## Ce-alloyed SrZrO3 perovskite with 1 Ce on the Zr sublattice per 8 formula units, equilibrium P-1 lattice, pseudocubic axes a, b, c from shortest to longest
r2SCAN+rVV10 results
remark: not checked against measurements
lattice parameter along the a axis: 4.119 Å
b-axis lattice constant: 4.126 Å
lattice parameter c: 4.128 Å
formula-unit volume: 70.14 Å^3
average M–X–M angle between connected octahedra: 154.1 degrees
largest cell-angle deviation Δθ_max from 90°: 0.6 degrees

## SiC [P63mc], 6H polytype
RPBE results
unit-cell edge length a: 3.108 Å
lattice parameter c: 15.252 Å

## rock salt AlN with In on 8.33% of the cation sites and Lu on 8.33% of the cation sites, stress-free, one quasi-random Al40In4Lu4N48 cell
r2SCAN+rVV10 results
remark: not checked against measurements
cell parameter a: 4.175 Å

## layered hexagonal (held flat) Al0.67Sc0.33N with Y on 16.7% of the cation sites, clamped to the wurtzite phase's (0001) plane at +2% biaxial strain, one quasi-random Al24Sc16Y8N48 cell
r2SCAN results
remark: not checked against measurements
cell parameter a: 3.472 Å
lattice constant c: 4.573 Å

## ZrO2 (polar orthorhombic Pca2₁) doped with Ho on 12.5% of the cation sublattice and charge-balanced by vacancies on 3.12% of O sites, 0 GPa, Zr28Ho4O62 quasirandom supercell, single configuration
LDA results
remark: not checked against measurements; a more distorted form of the stress-free polar phase is lower
cell parameter a: 5.222 Å
b lattice parameter: 5.054 Å
lattice constant c: 5.100 Å

## anatase TiO2 supercell of 16 formula units with 2 Y and 1 Mo substituting for Ti, space group P1, fully optimized lattice, most stable atomic arrangement found, axes referred to ideal anatase with a ≤ b
PBEsol results
remark: not checked against measurements
lattice parameter along the a axis: 3.778 Å
b-axis lattice constant: 3.833 Å
lattice parameter c: 10.022 Å
formula-unit volume: 36.29 Å^3
largest cell-angle deviation Δθ_max from 90°: 0.2 degrees

## calcium and hafnium co-doped Al0.67Sc0.33N, hexagonal BN-like polymorph with planarity enforced, 8.33% and 8.33% of cation sites respectively, 0 GPa, Al24Sc16Hf4Ca4N48 quasirandom supercell, single configuration
r2SCAN results
remark: not checked against measurements
cell parameter a: 3.528 Å
lattice constant c: 4.407 Å

## zinc blende AlN with Ga on 4.17% of the cation sites and Y on 4.17% of the cation sites, stress-free, one quasi-random Al44Ga2Y2N48 cell
r2SCAN results
remark: not checked against measurements
cell parameter a: 4.412 Å